{"formula": "amorphous Ga-Zn oxide (Ga:Zn = 1:1)", "case": "O atom (bonded to 2 Ga and 1 Zn; 2.50 Å from the defect) at interstitial H (charge -1; as H on metal; nearest metals Zn at 1.7 Å, Zn at 1.7 Å, Zn at 2.8 Å, Zn at 3.1 Å and Ga at 3.2 Å)", "xc": "LAK on r2SCAN geometries", "remark": "such values missed their lab check; a learned potential made the glass; usually not the lowest form at this charge", "¹⁷O quadrupole coupling C_Q (eQV_zz/h) [MHz]": 5.16}
{"formula": "non-crystalline In-Ga oxide of metal composition In:Ga = 1:5", "case": "O atom (bonded to 1 In and 2 Ga; 2.77 Å from the defect) at an O vacancy (charge 0; the missing O was bonded to 3 Ga; nearest metals Ga at 1.4 Å, Ga at 1.6 Å, Ga at 2.8 Å, Ga at 3.2 Å and Ga at 3.4 Å)", "xc": "HSE06 on r2SCAN geometries", "remark": "such values missed their lab check; a learned potential made the glass", "¹⁷O quadrupole coupling C_Q (eQV_zz/h) [MHz]": 5.02}
{"formula": "In-Ga-Zn oxide (amorphous, 1:4:1 metal atomic ratio)", "case": "O atom (bonded to 1 In, 2 Ga and 1 Zn; to 1 In and 2 Ga without the defect; 2.52 Å from the defect) at an O vacancy holding two H (charge 0; as two H on metals; the missing O was bonded to 3 Ga and 1 Zn; nearest metals Ga at 1.7 Å, Ga at 2.0 Å, Ga at 2.4 Å, Zn at 2.7 Å and Ga at 3.5 Å)", "xc": "HSE06 on r2SCAN geometries", "remark": "such values missed their lab check; a learned potential made the glass", "¹⁷O quadrupole coupling C_Q (eQV_zz/h) [MHz]": 4.77}
{"formula": "amorphous In-Ga-Zn oxide (In:Ga:Zn = 3:1:1)", "case": "O atom (bonded to 2 In and 2 Zn; 2.65 Å from the defect) at an O vacancy holding two H (charge +2; as one H on metal and a hydroxyl; the missing O was bonded to 3 In and 1 Zn; nearest metals In at 2.1 Å, In at 2.2 Å, Zn at 2.7 Å, In at 2.7 Å and Zn at 2.9 Å)", "xc": "HSE06 on r2SCAN geometries", "remark": "such values missed their lab check; a learned potential made the glass", "¹⁷O quadrupole coupling C_Q (eQV_zz/h) [MHz]": -2.15}
{"formula": "non-crystalline In-Zn oxide of metal composition In:Zn = 2:1", "case": "O atom (bonded to 3 In and 1 Zn; 3.70 Å from the defect) at an O vacancy (charge 0; the missing O was bonded to 4 In; nearest metals In at 1.4 Å, In at 2.0 Å, In at 2.4 Å, In at 2.8 Å and Zn at 3.7 Å)", "xc": "LAK on r2SCAN geometries", "remark": "such values missed their lab check; a learned potential made the glass", "¹⁷O quadrupole coupling C_Q (eQV_zz/h) [MHz]": 1.11}
{"formula": "In-Ga-Zn oxide (amorphous, 2:1:3 metal atomic ratio)", "case": "O atom (bonded to 2 In and 2 Zn at 1.98 to 2.35 Å), non-defective cell, melt-quench realization 7", "xc": "HSE06 on r2SCAN geometries", "remark": "such values missed their lab check; a learned potential made the glass", "¹⁷O quadrupole coupling C_Q (eQV_zz/h) [MHz]": 2.34}
{"formula": "In-Ga-Zn oxide (amorphous, 2:3:1 metal atomic ratio)", "case": "O atom (bonded to 3 Ga; 3.02 Å from the defect) at an O vacancy (charge +2; the missing O was bonded to 2 In and 2 Ga; nearest metals Ga at 2.1 Å, In at 2.3 Å, Ga at 2.4 Å, In at 2.7 Å and Ga at 3.3 Å)", "xc": "LAK on r2SCAN geometries", "remark": "such values missed their lab check; a learned potential made the glass; the sign means little, as η is near 1", "¹⁷O quadrupole coupling C_Q (eQV_zz/h) [MHz]": -4.29}
{"formula": "amorphous InGaZnO4 (cooled at 3 K/ps)", "case": "O atom (bonded to 1 In, 1 Ga and 1 Zn; 3.15 Å from the defect) at interstitial H (charge -1; as H on metal; nearest metals In at 1.8 Å, Zn at 2.5 Å, Ga at 2.9 Å, In at 3.1 Å and Ga at 3.1 Å)", "xc": "r2SCAN", "remark": "such values missed their lab check; a learned potential made the glass; usually not the lowest form at this charge; includes a lasting rearrangement of the glass", "¹⁷O quadrupole coupling C_Q (eQV_zz/h) [MHz]": 6.03, "electric-field-gradient (EFG) asymmetry η": 0.43}
{"formula": "non-crystalline In-Ga oxide of metal composition In:Ga = 3:1", "case": "O atom (bonded to 3 In and 1 Ga; 1.98 Å from the defect) at interstitial H (charge +1; as a hydroxyl; nearest metals Ga at 2.2 Å, In at 2.6 Å, In at 3.0 Å, Ga at 3.1 Å and In at 3.2 Å)", "xc": "r2SCAN", "remark": "such values missed their lab check; a learned potential made the glass", "¹⁷O quadrupole coupling C_Q (eQV_zz/h) [MHz]": -2.60, "electric-field-gradient (EFG) asymmetry η": 0.75}
{"formula": "non-crystalline Ga-Zn oxide of metal composition Ga:Zn = 1:2", "case": "O atom (bonded to 4 Zn; 3.89 Å from the defect) at an O vacancy holding one H (charge -1; as H on metal; the missing O was bonded to 1 Ga and 3 Zn; nearest metals Zn at 1.8 Å, Zn at 1.9 Å, Zn at 1.9 Å, Ga at 2.3 Å and Zn at 3.2 Å)", "xc": "r2SCAN", "remark": "such values missed their lab check; a learned potential made the glass; metals trap two of the electrons, and in HSE06 such forms are almost never as stable as charge +1", "¹⁷O quadrupole coupling C_Q (eQV_zz/h) [MHz]": 2.35, "electric-field-gradient (EFG) asymmetry η": 0.67}
{"formula": "non-crystalline Ga-Zn oxide of metal composition Ga:Zn = 1:5", "case": "O atom (neighbours Ga at 1.84 Å (which has 4 O), Zn at 1.93 Å (4 O), Zn at 1.96 Å (4 O); 3.05 Å from the defect) at an O vacancy holding one H (charge +1; as H on metal; the missing O was bonded to 4 Zn; nearest metals Zn at 1.9 Å, Zn at 2.0 Å, Zn at 2.0 Å, Zn at 2.4 Å and Zn at 3.1 Å)", "xc": "r2SCAN", "remark": "such values missed their lab check; a learned potential made the glass", "¹⁷O quadrupole coupling C_Q (eQV_zz/h) [MHz]": 5.16, "electric-field-gradient (EFG) asymmetry η": 0.11}
{"formula": "In-Ga-Zn oxide (amorphous, 5:1:6 metal atomic ratio)", "case": "O atom (bonded to 3 In and 1 Zn; 2.71 Å from the defect) at an O vacancy (charge 0; the missing O was bonded to 2 In and 2 Zn; nearest metals In at 1.6 Å, In at 1.9 Å, Zn at 2.3 Å, Zn at 2.7 Å and Zn at 2.9 Å)", "xc": "HSE06 on r2SCAN geometries", "remark": "such values missed their lab check; a learned potential made the glass; the sign means little, as η is near 1", "¹⁷O quadrupole coupling C_Q (eQV_zz/h) [MHz]": 1.48}